Simulation summary

compound & symmetry & case & method & remark & formation energy [eV] \\
\hline
TiMoN2 & P3m1 & neutral V_N (site 2 of 4), 32-atom simulation cell, with respect to the elemental phases & PET-OMat-S (machine-learned potential) & - & 1.38 \\
InBAs2 & P3m1 & neutral O interstitial, 36-atom cell, from the pure elements & PBE+D3 & doubtful: it includes the strain energy of another functional's geometry & -1.28 \\